Calculated properties

| Compound | Space group | Functional | Result |
|---|---|---|---|
| Co$_3$NaO$_6$ | C2/m | r2SCAN+rVV10 | bulk modulus B 83 GPa |
| AlO$_6$OsPb$_2$ | R$\bar{3}$ | DFT-r2SCAN | density 10.25 g/cm^3; ΔE vs. competing phases 85 meV atom⁻¹; cohesive energy 5.12 eV/atom |
| B$_4$Re$_4$Y | P4$_2$/n | DFT-PBE | net magnetic moment μ 0.00 μ_B/atom |
| AlMo$_3$Pa$_2$ | P6$_3$/mmc | DFT-PBE | density 11.19 g/cm^3; ΔE vs. competing phases 71 meV atom⁻¹; cohesive energy 6.13 eV/atom; DOS(E$_F$) 1.09 per eV per atom |
| Co$_2$Fe$_2$O$_{11}$Sr$_5$ | Aea2 | r2SCAN+U | density 5.22 g/cm^3; ΔE vs. competing phases 21 meV atom⁻¹ |
| MgO$_4$Tl$_2$ | Fd$\bar{3}$m | DFT-HSE06 | net magnetic moment μ 0.00 μ_B/atom |
| Ir$_3$Os$_2$Ta$_3$Zr$_2$ | Immm | DFT-PBE | net magnetic moment μ 0.00 μ_B/atom |
| Lu$_3$NZn | Pm$\bar{3}$m | DFT-r2SCAN | density 10.24 g/cm^3; cohesive energy 4.80 eV/atom; DOS(E$_F$) 0.286 per eV per atom |
| Hf$_5$NSn$_3$ | P6$_3$/mcm | DFT-PBEsol | net magnetic moment μ 0.00 μ_B/atom |
| BaCl$_6$Hf | P6$_3$/m | PET-MAD, harmonic, on a structure that the potential relaxed and DFT didn't | lowest zone-center optical phonon frequency (MLIP, imaginary shown as negative) 31 cm-1; highest Γ-point phonon frequency without LO-TO splitting (machine-learning potential) 337 cm-1; minimum phonon frequency over cell-doubling q-points with a machine-learned interatomic potential (negative values denote imaginary frequencies) 16 cm-1; most negative phonon frequency (MLIP, 0 if no imaginary modes) 0 cm-1; MLIP maximum phonon frequency 339 cm-1; MLIP-predicted mean phonon wavenumber 146 cm-1 |
| MgMoO$_4$V | Imma | r2SCAN+U | largest site-resolved magnetic moment 1.69 Bohr magnetons; magnetisation μ$_{0M}$ 0.00 T; ferromagnetic stabilization energy relative to the lowest competing magnetic order -131 meV per magnetic atom |
| LuO$_4$Sb | C2/c | a learned potential, on a structure that the potential relaxed and DFT didn't | mean atomic volume of the structure optimised with a machine-learned potential and not with DFT 11.67 Å3/atom; energy of formation ΔE$_f$ from a machine-learned interatomic potential at the geometry optimized with that potential rather than DFT -2.636 eV/atom; ML-potential decomposition energy (negative if stable, structure relaxed by the potential and not by DFT) 99 meV atom⁻¹ |